Computed values

| Crystal | Space group | Functional | Calculated band gap [eV] | lab value |
|---|---|---|---|---|
| LiCaHSnO4 | P21 | PBEsol | 2.6 | - |
| rhombohedral Sn4PbSTe4 | No. 160 | PBEsol0 | 0.9 | - |
| wurtz-stannite Ag2CdGeS4 | - | PBE0 | 2.5 | Ag2CdGeS4 (orthorhombic): band gap 2.32 eV |
| tetragonal Sb2Sr2CaCu2O8 | No. 139 | LDA | 0.0 | - |